First-principles data

Task: estimate the DFT-r2SCAN result for GaFe6 in R-3m.
Answer: mean Bader basin volume (Fe) 11.7 Å³ and mean Bader basin volume (Ga) 13.0 Å³

Task: estimate the r2SCAN+rVV10 result for NaBr11 in P-1.
Answer: mean Bader basin volume (Na) 9.4 Å³ and mean Bader basin volume (Br) 33.5 Å³

Task: estimate the DFT-r2SCAN result for Al5Ir in I4/mcm.
Answer: mean Bader basin volume (Ir) 41.2 Å³ and mean Bader basin volume (Al) 11.7 Å³

Q: What does r2SCAN+U give for V2PaBa3O9 in Cm?
A: The mean Bader basin volume (Ba) is 21.6 Å³, the mean Bader basin volume (Pa) is 14.8 Å³, the mean Bader basin volume (V) is 7.5 Å³ and the mean Bader basin volume (O) is 12.8 Å³.

Q: What does DFT-r2SCAN give for Zn7Cu2Ni2 in Imm2?
A: The mean Bader basin volume (Ni) is 13.1 Å³, the mean Bader basin volume (Cu) is 12.9 Å³ and the mean Bader basin volume (Zn) is 12.7 Å³.

Task: estimate the DFT-r2SCAN result for RbAu2In2 in C2/m.
Answer: mean Bader basin volume (Rb) 26.2 Å³, mean Bader basin volume (Au) 28.9 Å³ and mean Bader basin volume (In) 27.3 Å³

Q: What does r2SCAN+U give for MoGa2NiO6 in C2/c?
A: The mean Bader basin volume (Ni) is 8.8 Å³, the mean Bader basin volume (Ga) is 8.7 Å³, the mean Bader basin volume (Mo) is 10.5 Å³ and the mean Bader basin volume (O) is 12.6 Å³.

Task: estimate the r2SCAN+rVV10 result for Ba2CeMg2Bi4 in C2/m.
Answer: mean Bader basin volume (Ba) 30.3 Å³, mean Bader basin volume (Ce) 24.5 Å³, mean Bader basin volume (Mg) 8.3 Å³ and mean Bader basin volume (Bi) 52.5 Å³

Q: What does DFT-r2SCAN give for Sn2PtBaGe in I4mm?
A: The mean Bader basin volume (Ba) is 26.2 Å³, the mean Bader basin volume (Pt) is 27.2 Å³, the mean Bader basin volume (Sn) is 24.4 Å³ and the mean Bader basin volume (Ge) is 23.7 Å³.

Q: What does r2SCAN+rVV10 give for IrY4TeSe2 in P2/m?
A: The mean Bader basin volume (Y) is 16.0 Å³, the mean Bader basin volume (Ir) is 35.8 Å³, the mean Bader basin volume (Te) is 37.8 Å³ and the mean Bader basin volume (Se) is 33.6 Å³.

Task: estimate the DFT-r2SCAN result for Sc2AsTe in R-3m.
Answer: mean Bader basin volume (Sc) 11.8 Å³, mean Bader basin volume (As) 31.2 Å³ and mean Bader basin volume (Te) 37.0 Å³

Q: What does DFT-r2SCAN give for CoLu2B6 in Pbam?
A: The mean Bader basin volume (Lu) is 11.8 Å³, the mean Bader basin volume (Co) is 10.5 Å³ and the mean Bader basin volume (B) is 9.0 Å³.

Q: What does DFT-r2SCAN give for Y2MnIr2 in Immm?
A: The mean Bader basin volume (Y) is 15.2 Å³, the mean Bader basin volume (Mn) is 15.9 Å³ and the mean Bader basin volume (Ir) is 27.6 Å³.

Q: What does r2SCAN+U+rVV10 give for Mn2K3Br8 in R-3m?
A: The mean Bader basin volume (K) is 23.7 Å³, the mean Bader basin volume (Mn) is 13.8 Å³ and the mean Bader basin volume (Br) is 41.9 Å³.

Q: What does DFT-r2SCAN give for AuPtSc2 in Amm2?
A: The mean Bader basin volume (Sc) is 10.9 Å³, the mean Bader basin volume (Pt) is 28.0 Å³ and the mean Bader basin volume (Au) is 27.1 Å³.

Q: What does DFT-r2SCAN give for Ga3Ag5 in P-4m2?
A: The mean Bader basin volume (Ag) is 17.6 Å³ and the mean Bader basin volume (Ga) is 15.9 Å³.